First-principles data

According to GFN1-xTB (tight binding), triclinic Ga₆As₄PSb in P1 has a mixing enthalpy with respect to Cm Ga₆P₅Sb and Cm Ga₆As₅Sb of -2.410 meV atom⁻¹.

At the SOGGA level, monoclinic Ga₆As₃P₂Sb in Cm (remark: doubtful: it includes the strain energy of another functional's geometry) shows a mixing enthalpy with respect to Cm Ga₆P₅Sb and Cm Ga₆As₅Sb of 16.42 meV atom⁻¹.